HSE06 gives In2TeS (Ima2, No. 46) (remark: doubtful: the cell and its end members may not have kept one structure) an enthalpy of mixing ΔH_mix from the I4/mcm end members InTe and InS of 23.54 meV per atom.